## α-Al2O3, Zn atom occupying an Al lattice site next to a Cl atom occupying an O lattice site, charge +1, spin 1/2, about C1 symmetry, nucleus: Cl with 3 Al at 2.14 to 2.25 Å and 1 Zn at 2.41 Å, part of the defect, 2.7 Å from the atom with the most spin
DFT-HSE06 results
remark: the sign means little, as η is near 1
³⁵Cl quadrupole coupling constant: 12.8 MHz
EFG asymmetry parameter η: 0.91

## 4H-SiC [P6_3mc], Cl atom occupying a C lattice site next to C on the Si site, 4H polytype, charge +2, spin 1/2, on the hexagonal site of Si and the quasi-cubic site of C, about Cs symmetry, nucleus: Cl with 3 Si at 2.22 to 2.27 Å and 1 C at 2.53 Å, part of the defect, 2.53 Å from the atom with the most spin
DD-PBE0 on HSE06 geometries results
³⁵Cl quadrupole coupling constant: 25.1 MHz
net unpaired spin inside the atomic Voronoi polyhedron: 0.022 electrons

## monoclinic ZrO2 [P21/c], Cl on O's site next to Ta on Zr's site, charge 0, spin 1, on the O site with 3 Zr at a mean 2.09 Å, about C1 symmetry, nucleus: Cl with 1 Ta at 2.36 Å, 2 Zr at 2.44 to 2.61 Å and 3 O at 2.65 to 2.71 Å, part of the defect, 2.36 Å from the atom with the most spin
DFT-HSE06 results
remark: the sign means little, as η is near 1
³⁵Cl quadrupole coupling constant: 11.4 MHz
EFG asymmetry parameter η: 0.96